Simulation summary

According to r2SCAN+rVV10, the reaction [CHO2]* + Hf(NMe2)4 → NMe2* + [CHO2]Hf(NMe2)3 (Hf(NMe2)4 = tetrakis(dimethylamido)hafnium) at a full inhibitor layer of HCOOH (bound by HCOOH + NH2* → CHO2* + NH3; 4.3 per nm²), less one molecule per cell, on a-Si3N4 surface bearing 4.3 NH2 groups and 4.3 NH groups per nm² (lateral cell area: 1.16 nm²) (remark: an unconfirmed saddle; one patch of a glass that a learned potential made; the slab has a lower form) has a r‡(Hf–O) for the reacting atoms of 2.90 Å, a r‡(N–Si) for the reacting atoms of 2.46 Å, a r‡(Hf–N) for the reacting atoms of 2.25 Å and a r‡(O–Si) for the reacting atoms of 1.78 Å.